DFT results

- Si0.5Ge0.5(100)-(2×1) with one H per dimer atom and 1.6 Cl per nm² substituted for H, recoil ejection of Cl from the surface, individual trajectory of chlorine recoiling perpendicularly outward from the very top of the slab, initial kinetic energy 4.993 eV, 1 Cl–Si bond to the surface, 0 K, 1.22 nm² cell: r2SCAN molecular dynamics gain in potential energy (at 10.19 fs) 0.87 eV, gain in potential energy (at 22.5 fs) 2.01 eV, gain in potential energy (at 35.7 fs) 2.89 eV, gain in potential energy (at 53.3 fs) 3.69 eV, gain in potential energy (at 77.5 fs) 3.91 eV
- bare wurtzite ZnO(10-10) after O → 2 Cl substitution at 1.5 nm⁻², recoil ejection of ZnCl from the surface, collective outward surface-normal recoil of 6.541 eV on ZnCl with its co-shared ligands, 2 Zn-O, 1 Zn-Cl and 2 Cl-Zn substrate bonds, Zn 2.85 Å below the highest atom, 1.34 nm² cell, 0 K, one trajectory: r2SCAN molecular dynamics gain in potential energy (at 15.69 fs) 0.99 eV, gain in potential energy (at 33.17 fs) 1.86 eV, gain in potential energy (at 51.17 fs) 2.44 eV, gain in potential energy (at 72.17 fs) 3.37 eV, gain in potential energy (at 99.17 fs) 3.47 eV, gain in potential energy (at 129.17 fs) 4.00 eV
- rearranged form of amorphous HfO2 with F, recoil ejection of O from the surface, kick along the outward normal to the O atom, which has 2 O-Hf bonds to the surface and lies 2.49 Å below the highest atom, 1.19 nm² cell at 0 K, one trajectory after a recoil of 13.32 eV: r2SCAN molecular dynamics (remark: a learned potential made the glass) gain in potential energy (at 45.45 fs) 10.27 eV, gain in potential energy (at 56.44 fs) 10.81 eV
- initially bare Ru(0001), then modified (added O: 1.3 per nm²), recoil ejection of O from the surface, kick along the outward normal to the O atom, which has 3 O-Ru bonds to the surface and is outermost, 0.76 nm² cell at 0 K, one trajectory after a recoil of 6.549 eV: r2SCAN molecular dynamics gain in potential energy (at 6.28 fs) 1.42 eV, gain in potential energy (at 14.01 fs) 3.78 eV, gain in potential energy (at 25.23 fs) 5.09 eV, gain in potential energy (at 38.55 fs) 5.56 eV, gain in potential energy (at 59.55 fs) 5.81 eV
- initially bare amorphous InGaZnO4, then modified (O replaced by 2 Br: 0.9 per nm²), recoil ejection of ZnBr from the surface, kick along the outward normal to the group ZnBr as a whole with ligands that it shared with its neighbours, which has 2 Zn-O, 1 Zn-Br and 1 Br-Zn bonds to the surface and whose Zn lies 1.53 Å below the highest atom, 1.16 nm² cell at 0 K, one trajectory after a recoil of 12.58 eV: r2SCAN molecular dynamics (remark: a learned potential made the glass) gain in potential energy (at 106.15 fs) 5.46 eV, gain in potential energy (at 130.15 fs) 6.54 eV, gain in potential energy (at 157.14 fs) 7.53 eV, gain in potential energy (at 187.14 fs) 7.69 eV
- bare α-Al2O3(0001), one impact of a neutral 25 eV Ar atom, incident along the normal, on a line that passes 0.74 Å from O 0.1 Å below the top and 1.36 Å from Al at the top, slab at 0 K, depths below the host's highest atom, negative above it: r2SCAN molecular dynamics (remark: the total energy wasn't well conserved; one trajectory, not a mean) gain in potential energy (at 1.2 fs) -0.03 eV, gain in potential energy (at 7.1 fs) -0.04 eV, gain in potential energy (at 13 fs) 0.27 eV, gain in potential energy (at 18.9 fs) 2.78 eV, gain in potential energy (at 26.5 fs) 11.01 eV, gain in potential energy (at 43.7 fs) 15.37 eV
- Br-passivated 2×1 Si(100) surface with each dimer atom capped by a single Br, one impact of a neutral 50 eV Ar atom, normal incidence, aimed 0.1 Å from the highest Si atom, on a line passing 0.77 Å from an Br 2.1 Å above the top and 0.10 Å from an Si at the top, slab at 0 K, depths below the host's highest atom, negative above it: r2SCAN molecular dynamics (remark: one trajectory, not a mean) gain in potential energy (at 0.8 fs) -0.01 eV, gain in potential energy (at 5 fs) 0.04 eV, gain in potential energy (at 9.2 fs) 0.73 eV, gain in potential energy (at 13.5 fs) 5.25 eV, gain in potential energy (at 18.2 fs) 21.46 eV, gain in potential energy (at 20.7 fs) 25.80 eV
- rearranged form of amorphous SiO2 with F, one impact of a neutral 50 eV Ar atom, incident at 30° from the normal, on a line that passes 1.22 Å from F at the top and 0.88 Å from O 3.1 Å below the top, slab at 0 K, depths below the host's highest atom, negative above it: r2SCAN molecular dynamics (remark: one trajectory, not a mean; a learned potential made the glass) gain in potential energy (at 199 fs) 19.33 eV, gain in potential energy (at 240.5 fs) 16.41 eV, gain in potential energy (at 322.9 fs) 13.86 eV